According to r2SCAN+rVV10, the added Ni atom (originally bonded to 4 Cl) carrying 2 hfac (the surface has 2 Cl fewer) on NiCl2(10-14) with a single extra NiCl2 formula unit (periodic surface cell, 1.44 nm² in area) (remark: crowded by its periodic images) has a Bader atomic charge of Ni of 1.31 e, a total Bader charge of the ligands of -1.40 e, a Ni atom outward displacement of 0.55 angstrom, a shortest bond length between the Ni atom and the surface of 2.28 angstrom and a number of remaining Ni–surface bonds of 1.

According to r2SCAN+rVV10, a top Ni atom (originally bonded to 5 O) carrying 1 Me2amd (the surface has 1 H on its O atoms; Me2amd = N,N'-dimethylacetamidinate) on bare NiO(100) (1.38 nm² cell) has a Bader atomic charge of Ni of 1.24 e, a total Bader charge of the ligands of -0.58 e, a Ni atom outward displacement of 0.13 angstrom, a shortest bond length between the Ni atom and the surface of 2.05 angstrom and a number of remaining Ni–surface bonds of 4.

According to r²SCAN, Ni at the Zr position in tetragonal ZrO2 has a Q_Bader(Ni), q = +6 of 1.65 e, a Q_Bader(Ni), q = +5 of 1.63 e, a Q_Bader(Ni), q = +4 of 1.63 e, a Q_Bader(Ni), q = -1 of 1.57 e, a Q_Bader(Ni), q = -2 of 1.33 e and a Q_Bader(Ni), q = -3 of 0.77 e.

At the r²SCAN level, Ni at the Si position in 4H-SiC (Wyckoff 2b site, 4-fold coordinated by C, mean neighbour distance 1.89 Å) shows a Q_Bader(Ni), q = +2 of 0.74 e, a Q_Bader(Ni), q = +1 of 0.75 e, a Q_Bader(Ni), q = 0 of 0.77 e, a Q_Bader(Ni), q = -1 of 0.81 e and a Q_Bader(Ni), q = -2 of 0.74 e.